| Formula | Space group | Case | Theory | Ionization potential [eV] |
|---|---|---|---|---|
| O<sub>6</sub>SnTa<sub>2</sub> | C2/m | (110) facet, 10.6 Å thick film | r2SCAN+rVV10 | 7.38 |
| HgMgTe<sub>3</sub>Zn | Cm | (010) facet, 4.5 Å thick film | DFT (PBEsol) | 5.42 |
| ordered Hf<sub>0.25</sub>Zr<sub>0.25</sub>Ti<sub>0.5</sub>Se<sub>2</sub> | C2/m | two-dimensional crystal, 1L nanosheet | MS-PBEl | 5.37 |
| ThNI | P4/nmm | sheet, 2 layers | MS2 | 6.10 |
| MgPb<sub>4</sub>Se<sub>5</sub> | C2/m | (110) facet, 12.0 Å thick film | r2SCAN meta-GGA | 4.87 |
| InAlBSb3 | Cm | (010) surface, 8.3 Å film | DFT-LDA | 4.86 |
| BiNa<sub>3</sub>Sb<sub>2</sub>Sr<sub>3</sub> | P-62m | (10-10) facet, 21.3 Å thick film | HSE06 hybrid DFT | 3.03 |
| CaSn<sub>2</sub>Te<sub>3</sub> | - | film, in (001) orientation,, parent-cubic {110} orientation, thickness of about 13 Å, with replacement of the outermost tellurium by selenium | HISS | 5.61 |